{"compound": "In4 Te1", "space_group": "I4/m", "method": "r2SCAN+rVV10", "E_form [eV atom⁻¹]": -0.07}